Within r²SCAN with spin–orbit coupling, NaRhCl4 (C2/c, no. 15) is found to have a valence spin splitting of 0.00 meV, a valence spin splitting coefficient α of 0.00 eV Å, a conduction spin splitting of 0.00 meV and a conduction spin splitting coefficient α of 0.00 eV Å.
Within r²SCAN shifted to the HSE06 gap, K3(BF4)F2 (Cmc21) is found to have an onset of direct absorption at 1 per μm of 7.88 eV, a calculated onset above band gap of 0.09 eV, an onset of direct absorption at 10 per μm of 10.11 eV, a direct absorption at 589 nm of 0.00 per μm and an efficiency of an ideal solar cell 0.5 μm thick by direct absorption of 0.0 %.
CsPb2MnCl8 (P-1, no. 2) was studied in r²SCAN+U+rVV10, where its energy above hull equals 40 meV/atom, its density equals 4.28 g/cm³ and its formation energy with spin-orbit coupling equals -1.448 eV/atom.
HfNiP (P63/mmc) was studied in DFT (r2SCAN), where its mean interband ε2 from 800 to 2500 nm equals 15.
LaPtSi2 (Cmcm, no. 63) was studied in DFT (r2SCAN), where its mean interband ε2 from 800 to 2500 nm equals 27.
Within DFT (r2SCAN), CdSO4·H2O (P21/c, no. 14) is found to have a mean Bader basin volume (Cd) of 14.4 Å³, a mean Bader basin volume (H) of 1.5 Å³, a mean Bader basin volume (S) of 3.5 Å³ and a mean Bader basin volume (O) of 15.4 Å³.
Within DFT (r2SCAN), orthorhombic cadmium diphosphide is found to have a gap slope with pressure of 1.9 meV/GPa, a calculated gap slope with log volume of -0.12 eV, a calculated least direct gap slope with log volume of -1.73 eV and a hydrostatic bulk modulus of 61.9 GPa.
RbNaCuBr4 (P-1, no. 2) was studied in r²SCAN+U+rVV10, where its Curie Weiss temperature equals -12 K.